DFT results

1. aqueous conversion of [InI2(H2O)4]⁺ (distorted octahedral, singlet) to [InI2(H2O)5]⁺ (pentagonal bipyramidal, singlet), balanced by liquid water: r2SCAN-D4/SMD//B3LYP-D4 with no outer waters (remark: not checked against measurements) ΔG°(25 °C) 24.5 kJ mol⁻¹
2. rutile SnO2 [P42/mnm], S on O's site, charge +1, spin 1/2, about C2v symmetry, nucleus: Sn with 6 O at 2.03 to 2.07 Å, 4.84 Å from the atom with the most spin: PBEsol on HSE06 geometries (remark: this charge is never the stable one) net spin within the atom's Voronoi cell 0.000 electrons